{"compound": "NH2-terminated α-cristobalite SiO2(101) (4.9 NH2/nm²)", "system": "band of the N-C stretch of CH3 bonded to N (mixed with the C-C stretch of CH3 bonded to C; the lower in wavenumber of 2 such; one mode per cell) at the reacting site after the step N-H* + Hf(NEtMe)4 → N-Hf(NEtMe)3* + HNEtMe, 1.6 nm² cell", "method": "r²SCAN+rVV10", "remark": "one of several forms of this termination; the product may have lower forms", "weight of the assigned motion in the band [%]": 39}
{"compound": "clean Ru(0001) surface", "system": "band of the rock of CH2 bonded to C and Zn (one mode per cell) at the reacting site before the step ZnEt* → Zn* + Et* (earlier: ZnEt2 dissociates at its bond to Et), 1.0 nm² cell", "method": "r²SCAN+rVV10", "weight of the assigned motion in the band [%]": 74}
{"compound": "clean W(110) surface", "system": "band of the skeletal bend at CH bonded to two C and two W (mixed with the skeletal bend at C bonded to two C, N and two W; one mode per cell) at the reacting site after the step aniline → NHPh* + H* (aniline dissociates at a bond to H), 1.1 nm² cell", "method": "r²SCAN+rVV10", "remark": "the product may have lower forms", "weight of the assigned motion in the band [%]": 19}
{"compound": "bare Ir(111)", "system": "band of the skeletal bend at CH bonded to two C and Co (mixed with the antisymmetric Co-C stretch of CH bonded to two C and Co; the lower in wavenumber of 2 such; 2 modes per cell) at the reacting site after the step CoCp(CO)2 → Co(C5H5)(CO)* + CO*, 1.0 nm² cell", "method": "r²SCAN+rVV10", "remark": "the product may have lower forms", "weight of the assigned motion in the band [%]": 72}
{"compound": "amorphous InGaZnO4 with 6.9 OH per nm²", "system": "band of the bend of OH bonded to two Zn (mixed with the Mo-O stretch of O bonded to Ga and Mo; one mode per cell) at the reacting site before the step O-H* + O-MoO2Cl* → (O)2MoO2* + HCl (earlier: MoO2Cl2 binds at O-H and loses Cl as HCl), 1.2 nm² cell", "method": "r²SCAN+rVV10", "remark": "one small patch, and a learned potential made the glass", "weight of the assigned motion in the band [%]": 63}
{"compound": "amorphous Si3N4 at surface coverages of 4.3 nm⁻² for NH2 and 4.3 nm⁻² for NH", "system": "band of the rock of NH2 bonded to Si (the higher in wavenumber of 2 such; one mode per cell) at the reacting site after the step N-H* + Hf(NMe2)4 → N-Hf(NMe2)3* + HNMe2, 1.2 nm² cell", "method": "r²SCAN+rVV10", "remark": "one small patch, and a learned potential made the glass; the product may have lower forms", "weight of the assigned motion in the band [%]": 79}